DFT results

| Compound | Symmetry | Theory | Result |
|---|---|---|---|
| Cs2Zn(N3)4 | Pca2_1 | hybrid DFT (HSE06) | calculated lowest direct bandgap 5.30 eV; calculated E_gap with SO coupling 5.29 eV |
| ScZr3Nb | P-1 | DFT (r2SCAN) | plasma frequency ωp 2.43 eV; rms Fermi velocity ⟨v_F²⟩^(1/2) 2.32 ×10⁵ m/s; figure of merit ρ0λ 20.8 ×10⁻¹⁶ Ω m²; ħω_p,min 2.15 eV; largest intraband plasma frequency 2.85 eV; product of bulk resistivity and mean free path (ρ0λ) along the optimal axis 16.2 ×10⁻¹⁶ Ω m² |
| Ti3MnB4 | Pmmm | DFT (r2SCAN) | mean atomic volume 9.7 Å3/atom |
| SrLa2Ir | R3m | DFT (r2SCAN) | DOS at the Fermi level (SOC included) 0.80 per eV per atom |
| Sc5Mg2Rh2Ag | P4/mbm | DFT (r2SCAN) | principal EFG component Vzz at the Mg site -0.49 ×10²¹ V/m²; Mg quadrupolar asymmetry parameter ηQ 0.01; Mg NQCC (absolute value) 2.34 MHz; frequency of the uppermost Mg NQR line 0.702 MHz; principal EFG component Vzz at the Rh site 8.43 ×10²¹ V/m²; Rh quadrupolar asymmetry parameter ηQ 0.82 |
| sodium tetraphenylboron | I-42m | r²SCAN+rVV10 shifted to the HSE06 gap | zero-frequency electronic refractive index 1.78; electronic contribution to the dielectric constant 3.16; n(589 nm) 1.83; double refraction at long wavelengths 0.134; birefringence at 589 nm 0.152; Abbe value 22 |
| CsMnZrSe3 | Cmcm | r²SCAN+rVV10 | magnetization M 0.67 μ_B/atom |
| Li2AgAl2 | R-3m | DFT (r2SCAN) | g(EF) 0.17 per eV per atom |
| TaNiS3 | P21/m | r²SCAN+rVV10 | (ρλ)_max (worst transport axis) 61.1 ×10⁻¹⁶ Ω m² |
| VWMo6 | P4/mmm | DFT (r2SCAN) | compression modulus 270 GPa |
| BiSnSbO6 | P312 | DFT (r2SCAN) | E_form -1.60 eV per atom |
| NpFe2Si2 | I4/mmm | DFT (r2SCAN) | optical absorption per unit volume of a small spherical particle in water between 400 and 700 nm 17 μm²/μm³; optical absorption per unit volume of a small spherical particle in water between 700 and 1350 nm 5.5 μm²/μm³ |